[PET-OMat-S (machine-learned potential)] Rh₄Pt(101) surface (space group I4/m), 9.7 Å slab: surface energy σ = 2.3 J m⁻²
[DFT-LDA] LaZrPd₆ (space group P4/mmm), neutral Pd-site vacancy (next to 8 Pd and 4 Zr), 32-atom supercell: density of states within about 0.4 eV of the Fermi energy = 0.207 states/eV per atom
[hybrid DFT (HSE06)] MnFeSi₂ (space group P4/mmm), Co replacing Fe, substitution level 1/8: density of states within about 0.4 eV of the Fermi energy = 0.432 states/eV per atom
[MS1] SrZnSb₂ (space group P4/nmm), Y replacing Sr, substitution level 1/8 (remark: doubtful): density of states within about 0.4 eV of the Fermi energy = 0.174 states/eV per atom
[PET-OMat-S+D3(BJ) (machine-learned potential)] γ-MnSe(101̄0) surface, 3.6 Å slab (remark: not the ground state): surface energy σ = 0.5 J m⁻²
[DFT (r2SCAN)] Sn₃Ge₁₁Si₂ (space group P3m1), neutral Ge-site vacancy (site 6 of 11), 48 atoms per supercell, pure elements as reference: defect formation enthalpy ΔHf = 1.8 eV
[DFT-LDA] Mo₂Se₃Te (space group P3m1), neutral Mo on the Se site (site 2 of 3), 24 atoms per supercell, pure elements as reference (remark: doubtful: it includes the strain energy of another functional's geometry): defect formation enthalpy ΔHf = 5.0 eV
[DFT (PBEsol)] ScFe₂CP (space group Cmcm), Ti replacing Sc, substitution level 1/6: density of states within about 0.4 eV of the Fermi energy = 0.596 states/eV per atom